BaPbBi2 in No. 63; DFT-HSE06; average DOS within approximately ±0.2 eV of the Fermi level 0.325 states/eV per atom